When cubic Ca6HfS8 in Fm-3m (uniaxial strain ∥ [111]: -1.5%) is calculated with LDA, the theoretical min. direct gap is 2.024 eV.
When orthorhombic HgGeSe in Pmn21 (+2.4% isotropic strain within the (001) plane) is calculated with GGA-PBEsol, the longest Ge–X distance (X = first-shell neighbor) is 3.059 angstrom and the (001) out-of-plane strain is -0.118 %.
We ran r²SCAN on TiMnCoGa in F-43m (-1.6% biaxial strain in the (001) plane) (remark: doubtful) and found that its DOS within ~0.2 eV of E_F is 0.856 states/eV per atom, its ⟨v_F⟩ is 2.188 10⁵ m/s, its degree of spin polarisation around E_F is -35.66 %, its maximum site-projected spin moment is 3.436 μB, its strain energy per atom is 1.912 meV per atom and its mean in-plane stress σ_∥ (positive = tensile) is -1.154 GPa.
We ran HSE06 on trigonal Sn3Ge12C in P3m1 and found that its theoretical bandgap energy is 0.00 eV.
When monoclinic CaAs4 in P21/c is calculated with HSE06, the volume per atom is 27.3 Å^3/atom.
We ran GGA-PBEsol on Sc4AsTeSe3 in P-1 (P-1 order with 44% unlike pairs) and found that its heat of formation is -1.50 eV per atom.
We ran HSE06 on tetragonal CsRbK2Sr4Bi4 in I4mm and found that its threshold energy for strong absorption (10 per micrometer) is 2.115 eV, its reflectivity at 589 nm is 28.72 %, its RI at 589 nm is 3.238, its imaginary refractive index (589 nm) is 0.458, its RI at 193 nm is 1.072 and its imaginary refractive index (193 nm) is 1.129.
When monoclinic Li2CdSiS2Se2 in Pm is calculated with BEEF-vdW, the CBM effective mass is 0.25 m_e.
When trigonal CoNi3Sn2 in P-3m1 (-2.4% isotropic strain within the (0001) plane) is calculated with PET-OMat-S (machine-learned potential), the strain energy per atom is 18.64 meV per atom and the mean in-plane stress σ_∥ (positive = tensile) is -9.050 GPa.
When monoclinic C10H8N2S2 in P21/c is calculated with r2SCAN+D3(BJ), the CBM effective mass is 1.68 m_e.
When orthorhombic TiRuSi in Pnma is calculated with r²SCAN, the heat of formation is -0.88 eV per atom.
We ran GGA-PBEsol on cubic CuNb in Pm-3m and found that its volumetric mass density is 8.821 g/cm^3, its avg. NN distance r_NN is 2.674 angstrom, its a-axis lattice constant is 3.088 angstrom and its average distance from the Nb site to its 8 nearest neighbors is 2.674 angstrom.
When cubic CuSbF6 in Fm-3m is calculated with SCAN (remark: doubtful: it includes the strain energy of another functional's geometry), the heat of formation is -2.13 eV per atom.
When tetragonal Ti5W4Al in P4/mmm is calculated with EAM (force field), the elastic stiffness coefficient c44 is 98.42 GPa, the Hill-averaged Poisson ratio is 0.317, the aggregate compressional wave velocity V_P is 5.303 km/s, the speed of sound (shear waves, polycrystal) is 2.746 km/s and the Debye characteristic temperature from elastic data is 357.0 K.
We ran GGA-PBEsol on RbMgAuTe2 in I-4m2 and found that its min. optical phonon freq. at Γ (imag. as negative) is 13.28 cm^-1.
When rhombohedral Sb4SSe3Te2 in R3m is calculated with r2SCAN0, the theoretical bandgap energy is 1.28 eV.